Calculated properties

DFT-r2SCAN gives the Zr-Mn-Cu compound ZrMnCu4 (#216) an unscreened free-carrier plasma energy ħω_p of 4.13 eV, a ħω of the lowest plasmon of 10.71 eV, a quasi-static Q_LSPR (−ε_1/ε_2) at 633 nm of 0.09, a solar-weighted absorptance of an optically thick sample of 40 %, a light transmittance τ_v of a 10 nm layer of 23 % and a mean imaginary dielectric constant ε₂ due to interband transitions at wavelengths of 800 to 2500 nm of 38.
DFT-r2SCAN gives Y2Pt4GaGe3 (yttrium platinum gallium germanide) (#115) an unscreened free-carrier plasma energy ħω_p of 4.70 eV, a lowest bare plasma energy over all polarisations of 3.37 eV, a ħω of the lowest plasmon of 15.82 eV, a quasi-static Q_LSPR (−ε_1/ε_2) at 633 nm of 0.35, a solar-weighted absorptance of an optically thick sample of 41 % and a light transmittance τ_v of a 10 nm layer of 40 %.
DFT-r2SCAN predicts that ZrTi2InC (zirconium titanium indium carbide) (#123) has an unscreened free-carrier plasma energy ħω_p of 2.88 eV, a ħω of the lowest plasmon of 16.19 eV, a solar-weighted absorptance of an optically thick sample of 51 %, a light transmittance τ_v of a 10 nm layer of 18 %, a spectral extent of optical hyperbolicity of 0.00 eV and a mean imaginary dielectric constant ε₂ due to interband transitions at wavelengths of 800 to 2500 nm of 19.
DFT-r2SCAN predicts that the Sr-Ca-Ga compound SrCaGa3 (#63) has an unscreened free-carrier plasma energy ħω_p of 3.16 eV, a lowest bare plasma energy over all polarisations of 2.15 eV, a ħω of the lowest plasmon of 11.82 eV, a quasi-static Q_LSPR (−ε_1/ε_2) at 633 nm of 0.07, a solar-weighted absorptance of an optically thick sample of 51 % and a light transmittance τ_v of a 10 nm layer of 33 %.